crystal & space group & theory & result \\
\hline
monoclinic CuCoF5 & C2/c & r2SCAN+U shifted to the HSE06 gap & RI at 589 nm (48° from the c axis) 1.56; n (λ = 589 nm, E at 25° to a) 1.67; b-axis refractive index at 589 nm 1.85 \\
orthorhombic BaGa4Te7 & Pmn21 & r2SCAN+rVV10 shifted to the HSE06 gap & refractive index na at 589 nm 3.66; b-axis refractive index at 589 nm 3.61; index of refraction along c at a wavelength of 589 nm 3.37 \\
C34H28N6O2 & P-1 & r2SCAN+rVV10 shifted to the HSE06 gap & RI at 589 nm (14° from the c axis) 1.58; n (λ = 589 nm, E at 24° to a) 2.03; principal refractive index at 589 nm approximately along b* 2.09 \\
rhombohedral Li2SnGeBr6 & R3 & r2SCAN+rVV10 shifted to the HSE06 gap & n(E ⊥ c) at 589 nm 2.22; index of refraction along c at a wavelength of 589 nm 2.18 \\
trigonal Li2CeI6 & P-31m & r2SCAN+rVV10 shifted to the HSE06 gap & n(E ⊥ c) at 589 nm 2.95; index of refraction along c at a wavelength of 589 nm 2.80 \\
monoclinic Tl2ThBr6 & P21/c & r2SCAN+rVV10 shifted to the HSE06 gap & n (λ = 589 nm, E at 20° to a) 2.07; RI at 589 nm (54° from the c axis) 2.08; b-axis refractive index at 589 nm 2.09 \\
Nd2Br5 & P21/m & r2SCAN+rVV10 shifted to the HSE06 gap & refractive index na at 589 nm 1.93; index of refraction along c at a wavelength of 589 nm 2.20; b-axis refractive index at 589 nm 2.88 \\
Pb2ScInBr8 & P2/m & r2SCAN+rVV10 shifted to the HSE06 gap & RI at 589 nm (44° from the c axis) 2.24; n (λ = 589 nm, E at 43° to a) 2.29; b-axis refractive index at 589 nm 2.45 \\
monoclinic Na3LiMn2O6 & C2/m & r2SCAN+U shifted to the HSE06 gap & n(589 nm) nearly ⊥ ab 2.09; n (λ = 589 nm, E at 3° to a) 2.30; b-axis refractive index at 589 nm 2.32 \\
monoclinic TlUO3Cl & P21/m & r2SCAN shifted to the HSE06 gap+SOC & RI at 589 nm (35° from the c axis) 2.05; n (λ = 589 nm, E at 20° to a) 2.11; b-axis refractive index at 589 nm 2.17 \\
monoclinic KMn3AlO8 & Cm & r2SCAN+U shifted to the HSE06 gap & n (λ = 589 nm, E at 56° to a) 2.36; RI at 589 nm (11° from the c axis) 2.44; b-axis refractive index at 589 nm 2.52 \\
triclinic Zn2Cr3O8 & P-1 & r2SCAN+U shifted to the HSE06 gap & RI at 589 nm (54° from the c axis) 2.52; n(589 nm) at 26° from the b axis 3.57; n (λ = 589 nm, E at 17° to a) 3.93 \\